With r²SCAN+rVV10, we obtain for an N atom (bonded to 3 C; one of 2 alike) of intact adsorbed 1,3-dimethylimidazol-2-ylidene on a-HfO2 with OH coverage of 6.7 nm⁻² (coverage 0.84 × 10¹⁴ cm⁻²) (remark: one small patch, and a learned potential made the glass) a distance from N to its nearest bonded C neighbour of 1.36 Å, a d_max(N–C) of 1.45 Å and a perpendicular height above the outermost heavy atom of the adsorbate-free substrate of -0.1 Å. Calculations on an N atom (in C6H19AlN3; bonded to 2 C and Al) of reacted Al(NMe2)3 (turned into C6H19AlN3 (with H from the slab, on O)) on α-cristobalite SiO2(101) with 4.9 Q³ silanols/nm² (coverage 0.61 × 10¹⁴ cm⁻²) with r²SCAN+rVV10 (remark: other products may be lower) yield a distance from N to its nearest bonded C neighbour of 1.44 Å, a d_max(N–C) of 1.45 Å, a length of the N–Al bond of 1.79 Å and a perpendicular height above the outermost heavy atom of the adsorbate-free substrate of 2.7 Å.